First-principles data

compound  symmetry  method  distance to the next valence band of its spin [eV]
monoclinic Al2VBr8  C2/m, No. 12  r2SCAN+U+rVV10  0.06
monoclinic MnSb2O6Te  C2/c, No. 15  r2SCAN+U  0.00